Task: estimate the DFT (r2SCAN) result for Cu2Zn3 in P-3m1.
Answer: room-temperature resistivity 10 uOhm cm
As measured, Cu0.4Zn0.6 (alloy, γ, I-43m) has a resistivity of 12 μΩ cm (298 K, approximate, read from composition curve).

Q: What does DFT (r2SCAN) give for Ru2Ni in P-3m1?
A: The room-temperature resistivity is 16 uOhm cm.

Task: estimate the DFT (PBEsol) result for Ti2VAl2 in Amm2.
Answer: room-temperature resistivity 47 uOhm cm

Task: estimate the DFT (PBEsol) result for PtAuCuZn in Pmmm.
Answer: room-temperature resistivity 5 uOhm cm

Task: estimate the DFT (PBEsol) result for ScAgCuAl in F-43m.
Answer: room-temperature resistivity 17 uOhm cm

Q: What does DFT (r2SCAN) give for HfZrZnAg in P4mm?
A: The room-temperature resistivity is 30 uOhm cm.

Task: estimate the DFT (PBEsol) result for YPtP2 in I-4m2.
Answer: room-temperature resistivity 26 uOhm cm

Q: What does DFT (PBEsol) give for Ti3MoCu2 in P-3m1?
A: The room-temperature resistivity is 40 uOhm cm.